First-principles data

## Np2 S3 (space group Pnma, no. 62), 237Np Mössbauer spectroscopy
DFT-r2SCAN results
average Mössbauer isomer shift (IS) referenced to NpAl2: 24 mm/s

## Ba4 Np3 O12 Y1 (space group C2/m, no. 12), 237Np Mössbauer spectroscopy
DFT-r2SCAN results
average Mössbauer isomer shift (IS) referenced to NpAl2: -20 mm/s